Simulation summary

Formula, Symmetry, Functional, Result
Ni6IrZn, P4/mmm, r2SCAN, resistivity times mean free path along worst axis 11.6 ×10⁻¹⁶ Ω m²; spin polarisation of current 49 %
BaSr2CaRh, No. 123, r2SCAN, resistivity times mean free path along worst axis 39.8 ×10⁻¹⁶ Ω m²; spin polarisation of current -44 %
Ti4Nb3Al9, No. 123, r2SCAN, resistivity times mean free path along worst axis 19.8 ×10⁻¹⁶ Ω m²
Hf4AlSnN2, No. 187, r2SCAN, resistivity times mean free path along worst axis 26.4 ×10⁻¹⁶ Ω m²
Y2Au4ZnGa3, No. 115, r2SCAN, resistivity times mean free path along worst axis 20.9 ×10⁻¹⁶ Ω m²
CoCrSe3, Cmc21, r2SCAN, resistivity times mean free path along worst axis 53.2 ×10⁻¹⁶ Ω m²; spin polarisation of current 18 %
ScPd2Zn10, Fmmm, r2SCAN, resistivity times mean free path along worst axis 12.8 ×10⁻¹⁶ Ω m²
Cu2PdSiS4, No. 121, r2SCAN, resistivity times mean free path along worst axis 51.8 ×10⁻¹⁶ Ω m²